r²SCAN gives a (10-10)-oriented surface of IrBe (P-6m2) a surface energy per unit area of 2.57 J m⁻².

HSE06 gives HfZrTa2O9 (Pm) a theoretical minimum direct band gap of 5.01 eV, a theoretical density of 7.09 g/cm³ and an energy relative to competing phases of 6 meV/atom.

r²SCAN gives HfTa9Nb2C6 (P31m) a theoretical band gap Eg of 0.00 eV.

r2SCAN+rVV10 gives Lu3Au3Bi2Sb2 (I2_13) a B0 of 89 GPa.

r2SCAN+rVV10 predicts that HgAl2Si3As4 (C2) has a formation enthalpy of -0.19 eV atom⁻¹.

r²SCAN predicts that W4GeSi7 (P4mm) has a formation enthalpy of -0.24 eV atom⁻¹.

r²SCAN gives RbNa3Ta2W2O12 (R-3m) a theoretical density of 7.35 g/cm³, an energy relative to competing phases of 42 meV/atom, a cohesive energy per atom of 6.05 eV atom⁻¹ and a DOS at the Fermi level of 0.15 per eV per atom.

r²SCAN predicts that Er2O2S (P-3m1) has a B0 of 137 GPa.

r²SCAN gives NaMn2Te3 (P-3m1) a G-modulus of 21 GPa and an E-modulus of 53 GPa.

r2SCAN+rVV10 predicts that a (110)-oriented surface of TlCdAsSe3 (Pmn2_1) has a surface energy per unit area of 0.35 J m⁻².

strained cells' stresses (r2SCAN+rVV10) gives BaCu2SnSe4 (Ama2) a longitudinal modulus used as AMSET input of 74 GPa.

r2SCAN+rVV10 predicts that PbMo4Re2Se8 (P-1) has a B0 of 75 GPa.

r²SCAN predicts that RbMoO3 (Pm-3m) has a theoretical density of 6.11 g/cm³, an energy relative to competing phases of 101 meV/atom, a cohesive energy per atom of 5.10 eV atom⁻¹ and a DOS at the Fermi level of 0.22 per eV per atom.

r²SCAN gives Ti2MoC2N (P6_3/mmc) (spin-orbit: if heavy) a logarithmic moment ω_log of the Eliashberg spectral function at the r2SCAN level, after any spin-orbit correction of 33.0 meV, a r2SCAN London penetration depth λL in the clean limit, including any SOC correction of 82 nm, a r2SCAN superconducting coherence length in the clean limit, including any spin-orbit correction of 10 nm, a superconducting gap variation across the Fermi surface (r2SCAN, SOC-corrected where applicable) of 43 % and a λ⟨ω²⟩ (r2SCAN, with any SOC correction) of 1657 meV².

r²SCAN gives Sr2N (R-3m) a theoretical band gap Eg of 0.00 eV.

HSE06 gives CsB6As5 (C2/m) a volume per atom of 21.4 Å³ per atom.